We ran RPBE on F GB diffusion in bcc Mo (along the Σ3(112)[1-10] STGB) (remark: the same calculation in r2SCAN missed its lab check) and found that its E_segr vs the solute in its ground-state site in bulk Mo (<0 = bound) is -0.71 eV.